crystal	symmetry	method	lowest Γ-point phonon frequency excluding acoustic modes (imaginary reported as negative) [cm^-1]
W4CS	I-4m2, tetragonal	PET-MAD-S 1.6 (machine-learned potential)	-117.0